DFT results

Calculations on Sn substituting for Si (5-fold site) in Sr2Au4ZnSi3 (space group C222) (1 in 9) with r2SCAN yield a substitution energy E_sub of -0.19 eV.

Calculations on an Al substitutional on Sn (AlSn) (site 3 of 3) in Sn₃Ge₅ (space group Cm) (1 in 12) with LDA yield a substitution energy E_sub of -0.01 eV.

With r2SCAN, we obtain for a Ti substitutional on Ni (TiNi) in B20 NiSi (1 in 16) a substitution energy E_sub of -0.30 eV.

With MACE-MPA-0 (machine-learned potential), we obtain for an As substitutional on Te (AsTe) (3-fold site) in AuScBaTe₃ (space group Cmcm) (1 in 18) a substitution energy E_sub of 0.85 eV.

With BLYP, we obtain for a Mn substitutional on Si (MnSi) in fluorite-type NiSi₂ (1 in 16) (remark: doubtful: it includes the strain energy of another functional's geometry) a substitution energy E_sub of -0.40 eV.

Calculations on a Gd substitutional on W (GdW) in tungstenite (WS₂) (space group P6₃/mmc) (1 in 8) with SevenNet-l3i5+D3(BJ) (machine-learned potential) yield a substitution energy E_sub of -0.06 eV.

Calculations on an As substitutional on N (AsN) in L-Mg₂NF (1 in 10) with r2SCAN (remark: doubtful: two programs disagree under PBEsol) yield a substitution energy E_sub of 3.16 eV.

With r2SCAN, we obtain for a Zn substitutional on Pt (ZnPt) in Pd₃PtSr₂ (space group R3̄m) (1 in 4) a substitution energy E_sub of 0.65 eV.

With r2SCAN, we obtain for a Sn substitutional on Ta (SnTa) (3-fold site) in hexagonal perovskite Ta₄Ba₅O₁₅ (1 in 4) a substitution energy E_sub of 7.55 eV.

Calculations on a rubidium-for-potassium substitution in KPbF<sub>2</sub>Br (space group C2/c) (1 out of 6) with r²SCAN+rVV10 yield a substitution energy E_sub of 0.09 eV.

Calculations on a Pt substitutional on Au (PtAu) (next to 2 Au, 2 In and 3 Sn) in Sn₂InAu₄ (space group Pbam) (1 in 16) with PBEsol yield a substitution energy E_sub of -0.38 eV.

With PBEsol, we obtain for Cd substituting for Ag in AgCuAsO4 (space group I-4) (1 in 4) a substitution energy E_sub of -1.70 eV.

With r²SCAN+SOC, we obtain for an Ag substitutional on Pd (AgPd) (site 3 of 5) in BiAu₃Pd₁₂ (space group P4/mmm) (1 in 24) (remark: doubtful: it includes the strain energy of another functional's geometry) a substitution energy E_sub of -0.13 eV.

With optB88-vdW, we obtain for a Ca substitutional on Y (CaY) (8-fold site) in Y₅Ge₃ (space group P6₃/mcm) (1 in 20) (remark: doubtful: it includes the strain energy of another functional's geometry) a substitution energy E_sub of 0.26 eV.

With HSE06, we obtain for a Cl substitutional on S (ClS) in SnPb₄SSe₄ (space group R3m) (1 in 4) a substitution energy E_sub of -0.16 eV.

With SCAN+rVV10, we obtain for an I substitutional on Te (ITe) (site 2 of 5) in Pt₄S₃Te₅ (space group P3m1) (1 in 20) a substitution energy E_sub of 0.85 eV.

With r2SCAN, we obtain for Si substituting for Al in FePdAl2 (space group P4/mmm) (1 in 16) a substitution energy E_sub of 0.31 eV.

Calculations on a Si substitutional on As (SiAs) in Bi₄As₂Se₃ (space group P3̄m1) (1 in 8) with PET-MAD-S 1.6 (machine-learned potential) (remark: doubtful: it includes the strain energy of another functional's geometry) yield a substitution energy E_sub of 1.37 eV.

With PET-MAD-S 1.6 (machine-learned potential), we obtain for a Sb substitutional on Se (SbSe) (site 2 of 2) in Pb₂SeTe (space group P2/m) (1 in 6) a substitution energy E_sub of 1.24 eV.

Calculations on a Ga substitutional on Al (GaAl) in AlPd₃Pt₄ (space group C2/m) (1 in 4) with r2SCAN yield a substitution energy E_sub of 1.01 eV.

Calculations on a Br substitutional on F (BrF) in RhF₃ (space group Fd3̄m) (1 in 24) with r2SCAN (remark: doubtful: two programs disagree under PBEsol) yield a substitution energy E_sub of 1.78 eV.

With PBEsol, we obtain for a Li substitutional on Ga (LiGa) in GaRh₃CaGe (space group P6̄m2) (1 in 6) a substitution energy E_sub of 1.69 eV.

Calculations on a Sn substitutional on As (SnAs) in B₃As₂Sb (space group I4̄m2) (1 in 10) with r2SCAN yield a substitution energy E_sub of 1.72 eV.

With BEEF-vdW, we obtain for an As substitutional on Ge (AsGe) in AlFe₆Ge (space group P4/mmm) (1 in 4) (remark: doubtful: it includes the strain energy of another functional's geometry) a substitution energy E_sub of 0.38 eV.

Calculations on a Rh substitutional on Al (RhAl) in chalcopyrite AlAgTe₂ (1 in 8) with r²SCAN+D3(BJ)-ATM yield a substitution energy E_sub of 2.27 eV.

Calculations on Zn substituting for Ga (site 1 of 2) in Ga2Al3P3Sb2 (space group Cm) (1 in 6) with PBEsol yield a substitution energy E_sub of 0.37 eV.

With r²SCAN+SOC, we obtain for Sc substituting for Zr (site 1 of 3) in Zr5P2Se4 (space group C2/m) (1 in 15) (remark: doubtful: it includes the strain energy of another functional's geometry) a substitution energy E_sub of -0.66 eV.

With r2SCAN, we obtain for a Re substitutional on Si (ReSi) in orthorhombic BeSiN₂ (1 in 8) (remark: doubtful: two programs disagree under PBEsol) a substitution energy E_sub of 6.75 eV.

Calculations on a Mn substitutional on Rh (MnRh) in Al₂GaPdRh₂Hf₃ (space group Cm) (1 in 6) with r²SCAN+rVV10 yield a substitution energy E_sub of 2.13 eV.

With r²SCAN+rVV10, we obtain for a substitutional Ge impurity (GeCo) in hcp Co (1 in 36) a substitution energy E_sub of -0.06 eV.

With HSE06, we obtain for a Ta substitutional on Zr (TaZr) in Nb₂ZrCN₂ (space group P3̄m1) (1 in 4) a substitution energy E_sub of 1.89 eV.

With SevenNet-0 (machine-learned potential), we obtain for Fe substituting for Pt (5-fold site) in CaPt2GaSi (space group Cmme) (1 in 12) a substitution energy E_sub of 1.82 eV.